Computed values

crystal, symmetry, system, functional, result
GaBiSe2Te, P3m1, -0.8% biaxial strain in the (0001) plane, mBEEF, density of states N(E) averaged over approximately E_F ± 0.2 eV 0.051 states/eV per atom
Al6CoPt, "R3m, No. 160", lattice fixed to that of CoNiAl6, r²SCAN, density of states N(E) averaged over approximately E_F ± 0.2 eV 0.366 states/eV per atom; spin polarization near E_F -2.44 %; maximum local spin moment 1.529 μ_B
Mg2Ti5, "C2/m, No. 12", -, PBEsol, density of states N(E) averaged over approximately E_F ± 0.2 eV 1.285 states/eV per atom
BrEuO, "P4/nmm, No. 129", under uniaxial strain of +0.8% in the [001] direction, rev-vdW-DF2+SOC, density of states N(E) averaged over approximately E_F ± 0.2 eV 1.753 states/eV per atom; maximum local spin moment 6.034 μ_B; maximum absolute local orbital moment 1.116 μ_B
NPTi3, "I4/mcm, No. 140", -, r²SCAN, density of states N(E) averaged over approximately E_F ± 0.2 eV 0.572 states/eV per atom
GeMg3Sc2, "Pm, No. 6", -, r²SCAN+SOC, density of states N(E) averaged over approximately E_F ± 0.2 eV 0.825 states/eV per atom
Ti2Ta3V3, Immm, at 10 GPa, PBEsol, density of states N(E) averaged over approximately E_F ± 0.2 eV 1.528 states/eV per atom
Mo2NiPt, "Pmm2, No. 25", pressure: 2 GPa, LDA, density of states N(E) averaged over approximately E_F ± 0.2 eV 0.802 states/eV per atom; Fermi velocity averaged over the Fermi surface 3.364 10⁵ m/s
Al2LaSnZn, "I4mm, No. 107", -, optB86b-vdW, density of states N(E) averaged over approximately E_F ± 0.2 eV 0.541 states/eV per atom
Ni2In-type FeGeMn, -, under uniaxial strain of +2% in the [1-100] direction, r²SCAN, density of states N(E) averaged over approximately E_F ± 0.2 eV 0.389 states/eV per atom; spin polarization near E_F 5.12 %; maximum local spin moment 3.449 μ_B; strain energy per atom -47.59 meV per atom; uniaxial stress (tension positive) 1.431 GPa
FePdNi6, P4/mmm, -, r²SCAN, density of states N(E) averaged over approximately E_F ± 0.2 eV 0.906 states/eV per atom; spin polarization near E_F -70.07 %; isotropic shear modulus μ (Hill approximation) 91.29 GPa; Hill-averaged Young's modulus 238.7 GPa; elastic modulus C11 340.0 GPa; elastic modulus C12 104.8 GPa
V3W5, "Im-3m, No. 229", -, MS-B86bl, density of states N(E) averaged over approximately E_F ± 0.2 eV 0.546 states/eV per atom
Mg2ScAs2, P-3m1, "-3% biaxial strain in the (10-10) plane, other dimensions held", r²SCAN+D3(BJ), density of states N(E) averaged over approximately E_F ± 0.2 eV 0.415 states/eV per atom; strain energy per atom 20.35 meV per atom; mean biaxial stress (tension positive) -5.750 GPa
PdCu4In, F-43m, -, rMS-RPBEl, density of states N(E) averaged over approximately E_F ± 0.2 eV 0.328 states/eV per atom
B2C2Lu, "P4/mbm, No. 127", -, optB88-vdW, density of states N(E) averaged over approximately E_F ± 0.2 eV 0.164 states/eV per atom
Si2Sn3, "R-3m, No. 166", pressure: 0.5 GPa, PBEsol, density of states N(E) averaged over approximately E_F ± 0.2 eV 0.071 states/eV per atom
Ti4MnPd3, P4/mmm, -, HSE06, density of states N(E) averaged over approximately E_F ± 0.2 eV 0.775 states/eV per atom; isotropic shear modulus μ (Hill approximation) 39.90 GPa; Hill-averaged Young's modulus 111.0 GPa; elastic modulus C11 201.7 GPa; elastic modulus C12 144.2 GPa; elastic modulus C13 155.9 GPa
As3Cs4Tl, "Pmm2, No. 25", -, r²SCAN, density of states N(E) averaged over approximately E_F ± 0.2 eV 0.372 states/eV per atom
B2Ir3U, "P6/mmm, No. 191", under uniaxial strain of +0.5% in the [0001] direction, OFR2, density of states N(E) averaged over approximately E_F ± 0.2 eV 0.734 states/eV per atom; spin polarization near E_F 65.21 %; maximum local spin moment 2.005 μ_B
Al4CuMo2Ni, "Amm2, No. 38", -, vdW-DF3-opt1, density of states N(E) averaged over approximately E_F ± 0.2 eV 0.608 states/eV per atom
Au4GeLi4, "I4/mmm, No. 139", -, HSE12s, density of states N(E) averaged over approximately E_F ± 0.2 eV 0.282 states/eV per atom
NbW8, "I4/mmm, No. 139", +3% (001) biaxial strain, vdW-DF-cx, density of states N(E) averaged over approximately E_F ± 0.2 eV 0.438 states/eV per atom
Sr2PtLi, R3m, on the lattice of Sr2PtZn, HSE06, density of states N(E) averaged over approximately E_F ± 0.2 eV 0.559 states/eV per atom
Ba4ClFN4, "C2, No. 5", -, HSE06, density of states N(E) averaged over approximately E_F ± 0.2 eV 0.148 states/eV per atom